Q: What does r2SCAN give for the (100) surface plane of orthorhombic TiCo₅ (Cmmm) (film 7.0 angstroms in thickness) (remark: doubtful)?
A: The magnetic moment is 1.20 μB per atom.